{"formula": "regular Si-Si bond with added F near the SiO2/Si(001) interface (model 3)", "case": "1.6 Å into the Si from interface 1", "xc": "HSE06 hybrid DFT", "remark": "one site in one model; the passivant doesn't stay bonded at the defect; the defect moves or rebonds away from this site; this method missed its lab check", "isotropic Si-29 hyperfine coupling of the atom with the most spin (charge state 0) [MHz]": -228.9}
{"formula": "Si substituting for C close to the interface of SiO2 with the polar 4H-SiC surfaces", "case": "6.4 Å into the 4H-SiC from interface 1, the Si face, (0001), of 4H-SiC against SiO2, at a site bonded to 4 Si", "xc": "HSE06 hybrid DFT", "remark": "one site in one model; this method missed its lab check", "isotropic Si-29 hyperfine coupling of the atom with the most spin (charge state +1) [MHz]": -3.2}